Computed values

With PBEsol, we obtain for cadmium substituting for niobium in Nb2C (niobium hemicarbide) in P-3m1 (site fraction 1/18) a substitution energy of 2.8 eV.

Calculations on Sb substituting for Sn in a sheet of InSnTe (1 in 8) with SG4 yield a substitution energy of 0.5 eV.

Calculations on Ni2B (dinickel boride) in I4/mcm with r2SCAN yield a density of states within about 0.4 eV of the Fermi level of 0.611 states/eV per atom.

With PET-OMat-S (machine-learned potential), we obtain for PtPdIn in C2/m a volume of 17 Å³/atom.